DFT results

Mo(Zr) in m-ZrO2 (charge -1, spin 3/2, about C1 symmetry, nucleus: O with 2 Zr at 2.04 to 2.08 Å and 1 Mo at 2.06 Å, 2.06 Å from the atom with the most spin) was studied in DD-PBE0 on HSE06 geometries (remark: the sign means little, as η is near 1), where its nuclear quadrupole coupling constant of ¹⁷O equals -1.39 MHz.
The (F(O) + Al(Ti)) complex in rutile TiO2 (charge +1, spin 1/2, about C1 symmetry, nucleus: O with 2 Ti at 1.90 to 1.99 Å and 1 Al at 1.92 Å, 2.67 Å from the atom with the most spin) was studied in r2SCAN on HSE06 geometries (remark: the sign means little, as η is near 1), where its nuclear quadrupole coupling constant of ¹⁷O equals 1.59 MHz.
Within r2SCAN on HSE06 geometries, Lu on Hf's site next to Zr on Hf's site in monoclinic HfO2 in P21/c (charge +1, spin 1, about C1 symmetry, nucleus: O with 2 Hf at 2.11 to 2.27 Å and 1 Lu at 2.25 Å, with the most spin) is found to have a nuclear quadrupole coupling constant of ¹⁷O of -10.8 MHz and a ∫(ρ↑ − ρ↓) dV over the atom's Voronoi cell of 0.653 electrons.
Within r2SCAN on HSE06 geometries, the (S(O) + Ga(Si)) complex in low quartz (SiO2) (charge +2, spin 1/2, about C1 symmetry, nucleus: O with 2 Si at 1.62 Å, 2.86 Å from the atom with the most spin) is found to have a nuclear quadrupole coupling constant of ¹⁷O of -5.11 MHz and a ∫(ρ↑ − ρ↓) dV over the atom's Voronoi cell of 0.033 electrons.
Os(Al) in corundum (Al2O3) (charge +2, spin 3/2, about C3 symmetry, nucleus: O with 3 Al at 1.92 to 2.11 Å and 1 Os at 1.96 Å, 1.96 Å from the atom with the most spin, mean of 3 alike) was studied in DD-PBE0 on HSE06 geometries (remark: the sign means little, as η is near 1), where its nuclear quadrupole coupling constant of ¹⁷O equals -3.48 MHz.
Within r2SCAN on HSE06 geometries, C(O) in rutile SnO2 (charge +3, spin 1/2, about C1 symmetry, nucleus: O with 3 Sn at 2.04 to 2.06 Å, 2.67 Å from the atom with the most spin) (remark: this charge is never the stable one; a lower, rearranged state exists) is found to have a nuclear quadrupole coupling constant of ¹⁷O of 6.46 MHz and a ∫(ρ↑ − ρ↓) dV over the atom's Voronoi cell of 0.053 electrons.
Within r2SCAN on HSE06 geometries, the (H(i) + Sr(La)) complex in hexagonal La2O3 (charge -1, spin 1/2, about Cs symmetry, nucleus: O with 4 La at 2.34 to 2.45 Å and 1 H at 2.50 Å, 2.5 Å from the atom with the most spin, mean of 3 alike) (remark: this charge is never the stable one) is found to have a nuclear quadrupole coupling constant of ¹⁷O of -0.42 MHz and a ∫(ρ↑ − ρ↓) dV over the atom's Voronoi cell of 0.051 electrons.
N(i) in zinc oxide ZnO (charge 0, spin 1/2, about Cs symmetry, nucleus: O with 4 Zn at 1.95 to 1.98 Å, 2.99 Å from the atom with the most spin, mean of 2 alike) was studied in r2SCAN on HSE06 geometries, where its nuclear quadrupole coupling constant of ¹⁷O equals 1.15 MHz and its ∫(ρ↑ − ρ↓) dV over the atom's Voronoi cell equals 0.008 electrons.